compound; symmetry; case; method; result
TaTiNbMo3; #13; 2/2 superlattice; GGA-PBEsol; calculated band gap 0.00 eV
Ta4V2FeRu; #123; 1/1 superlattice; PET-OMat-S (machine-learned potential); "elastic constant C44 76.01 GPa; Poisson's ratio (Hill average) 0.332; longitudinal speed of sound in a polycrystal 4.864 km/s; transverse speed of sound in a polycrystal 2.439 km/s; elastic Debye temperature 327.0 K"
Ba4PbP; P4/mmm; -; HSE; calculated band gap 0.00 eV
TlInSn2Bi2; #6; 2/2 superlattice; GGA-PBEsol; energy of formation 0.03 eV/atom